We ran GGA-PBE on HfNbN2 (space group P-6) (on the lattice of HfWN2) and found that its average DOS within approximately ±0.4 eV of the Fermi level is 0.378 states/eV per atom.

When Hf2NbTi5Si8 (space group Pmm2) is calculated with MACE-MPA-0 (machine-learned potential), the lowest zone-center optical phonon frequency (negative if imaginary) is -64.40 cm⁻¹.

We ran MACE-MPA-0 (machine-learned potential) on ZnSiO3 (space group C2/m) and found that its polycrystalline shear modulus in the Voigt-Reuss-Hill approximation is 101.4 GPa and its VRH Young's modulus is 251.6 GPa.

We ran GGA-PBEsol on TaNbP2 (space group Pmm2) (uniaxially strained by +1% along [010]) and found that its average volume per atom is 16 Å^3/atom.

We ran GGA-PBE on Pr2TiAlO6 (space group R-3) (+1% uniaxial strain along [0001]) and found that its largest atomic spin magnetic moment is 2.137 μ_B.

We ran GGA-PBEsol on ReTcB4 (space group C2/m) and found that its average volume per atom is 9 Å^3/atom.

When L12 Ni3Mn is calculated with GGA-PBE, the unit-cell edge length a is 3.566 Å, the theoretical density is 8.461 g/cm3 and the nearest-neighbor distance averaged over all atoms is 2.521 Å. Experiment gives it a = 3.58 Å (cP4).

When Ba2PbTiO6 (space group Fm-3m) is calculated with GGA-PBEsol, the average volume per atom is 14 Å^3/atom.

When cuprite-structure Ag2O is calculated with GW (G0W0 from PBE), the calculated band gap is 1.0 eV. Experiment gives Ag2O (Pn-3m) a band gap of 1.4 eV (direct, approximate).

When a two-dimensional (2D) nanosheet of AsSbSeTe2 (+3% in-plane biaxial strain) is calculated with HSE, the calculated band gap is 0.8 eV.

When Mg2SnGeN4 (space group Pc) (uniaxial [001] strain of +2%, laterally clamped) is calculated with GGA-PBEsol, the me* is 0.19 m₀.

When NbWSe4 (space group P-6m2) (+1.2% (0001) biaxial strain) is calculated with GFN1-xTB (tight binding), the average volume per atom is 19 Å^3/atom.

When Ag2Cu7Sn2Bi (space group P3m1) is calculated with GGA-PBE, the average volume per atom is 16 Å^3/atom.

We ran PET-OMAD-S+D3(BJ) (machine-learned potential) on In2SeS (space group P-3m1) (-3% (0001) biaxial strain) and found that its lowest zone-center optical phonon frequency (negative if imaginary) is 16.85 cm⁻¹.

We ran GGA-PBEsol on HfSnSi2O8 (space group Pm) (+3% (001) biaxial strain, out-of-plane dimension fixed) and found that its me* is 0.36 m₀.

We ran PBE0@PBE on In3GaSe4 (space group P3m1) (+2% uniaxial strain along [1-100], other dimensions held) and found that its calculated Eg (direct) is 1.421 eV.